First-principles data

## Ca4Au3Ge (I4/mmm)
DFT-r2SCAN results
electrons per atom (filled shells, Au 5d): 9.9
band centre from the Fermi level (filled shells, Au 5d): -4.56 eV
electrons per atom (filled shells, Ge 4s): 1.7
band centre from the Fermi level (filled shells, Ge 4s): -7.87 eV
electrons per atom (filled shells, Ge 4p): 4.1
band centre from the Fermi level (filled shells, Ge 4p): -1.43 eV

## Cs3Y2Br9 (R-3c)
r2SCAN+rVV10 results
electrons per atom (filled shells, Cs 5p): 6.0
band centre from the valence band top (filled shells, Cs 5p): -6.54 eV
electrons per atom (filled shells, Y 4d): 1.7
electrons per atom (filled shells, Br 4p): 5.5
band centre from the valence band top (filled shells, Br 4p): -1.18 eV